{"compound": "Fe2AuCo2NiGa2", "space_group": "P-4m2", "method": "SevenNet-l3i5 (machine-learned potential)", "formation energy from the elements [eV atom⁻¹]": -0.17}